Calculations on the LaAlO3(10−10)/W(110) interface with r2SCAN+rVV10 with HSE06 band edges yield an n-type barrier height of 1.49 eV.